When C_O in cubic MgO (space group Fm-3m, no. 225) (in the q = +4 charge state) is calculated with DFT-r2SCAN (remark: such values missed their lab check, which had only other elements; the frozen core may make Mg's shifts 10 to 20% too large), the initial-state Mg 2p binding-energy shift from the perfect crystal (mean over 3 atoms 2.1 Å from the defect's centre) is 1.95 eV, the initial-state Mg 2p binding-energy shift from the perfect crystal (mean over 3 atoms 2.9 Å from the defect's centre) is 1.61 eV and the initial-state Mg 2p binding-energy shift from the perfect crystal (one atom 3.1 Å from the defect's centre) is 1.76 eV.